r2SCAN+rVV10 predicts that Sr2BiGaS5 [Cmc2_1] has a rms displacement along one axis at 0 K (Sr) of 0.045 Å, a rms displacement along one axis at 0 K (Bi) of 0.035 Å, a rms displacement along one axis at 0 K (Ga) of 0.044 Å and a rms displacement along one axis at 0 K (S) of 0.054 Å.
r2SCAN meta-GGA predicts that AuGeAs [C2] has a rms displacement along one axis at 0 K (Au) of 0.032 Å, a rms displacement along one axis at 0 K (Ge) of 0.040 Å and a rms displacement along one axis at 0 K (As) of 0.039 Å.
r2SCAN meta-GGA gives Te2O5 [P2_1] a rms displacement along one axis at 0 K (Te) of 0.031 Å and a rms displacement along one axis at 0 K (O) of 0.057 Å.
r2SCAN meta-GGA predicts that SrWN3 [P1] has a rms displacement along one axis at 0 K (Sr) of 0.040 Å, a rms displacement along one axis at 0 K (W) of 0.027 Å and a rms displacement along one axis at 0 K (N) of 0.056 Å.
r2SCAN+rVV10 gives LiTlHPO3 [C2] a rms displacement along one axis at 0 K (Li) of 0.082 Å, a rms displacement along one axis at 0 K (Tl) of 0.044 Å, a rms displacement along one axis at 0 K (H) of 0.136 Å, a rms displacement along one axis at 0 K (P) of 0.050 Å and a rms displacement along one axis at 0 K (O) of 0.069 Å.
r2SCAN meta-GGA gives Cu2HgSiTe2S2 [C2] a rms displacement along one axis at 0 K (Cu) of 0.054 Å, a rms displacement along one axis at 0 K (Hg) of 0.044 Å, a rms displacement along one axis at 0 K (Si) of 0.049 Å, a rms displacement along one axis at 0 K (Te) of 0.038 Å and a rms displacement along one axis at 0 K (S) of 0.051 Å.
r2SCAN meta-GGA gives Cu6SnO8 [Fm-3m] a rms displacement along one axis at 0 K (Cu) of 0.040 Å, a rms displacement along one axis at 0 K (Sn) of 0.031 Å and a rms displacement along one axis at 0 K (O) of 0.053 Å.
r2SCAN+rVV10 gives SiSeS [Ima2] a rms displacement along one axis at 0 K (Si) of 0.053 Å, a rms displacement along one axis at 0 K (Se) of 0.052 Å and a rms displacement along one axis at 0 K (S) of 0.060 Å.
r2SCAN meta-GGA gives phase III Na2SO4 a rms displacement along one axis at 0 K (Na) of 0.071 Å, a rms displacement along one axis at 0 K (S) of 0.045 Å and a rms displacement along one axis at 0 K (O) of 0.068 Å.
r2SCAN meta-GGA gives CuMn2GeS4 [I-42m] a rms displacement along one axis at 0 K (Cu) of 0.056 Å, a rms displacement along one axis at 0 K (Mn) of 0.053 Å, a rms displacement along one axis at 0 K (Ge) of 0.046 Å and a rms displacement along one axis at 0 K (S) of 0.057 Å.
r2SCAN+rVV10 gives MgTe [R3m] a rms displacement along one axis at 0 K (Mg) of 0.064 Å and a rms displacement along one axis at 0 K (Te) of 0.045 Å.
r2SCAN+U gives SrFeRuO6 [P312] a rms displacement along one axis at 0 K (Sr) of 0.042 Å, a rms displacement along one axis at 0 K (Fe) of 0.037 Å, a rms displacement along one axis at 0 K (Ru) of 0.033 Å and a rms displacement along one axis at 0 K (O) of 0.057 Å.